DFT results

formula, case, functional, remark, energy relative to AbC AcA stacking [meV per unit cell], distance from the top atomic plane of the lower layer to the bottom atomic plane of the upper layer [Å], potential step ΔV (upper minus lower vacuum) [mV]
antiparallel bilayer of H-WTe2 on ZrS2 with its upper layer shifted 7/12 of the cell's long diagonal from AbC CbC stacking, "sites lettered from the bottom, anions in capitals, strained to a common lattice, AbC AcA is at 1/3", r2SCAN+rVV10, "not checked against measurements; rough, as the gap is nearly or fully closed", 31.55, 3.406, 446.7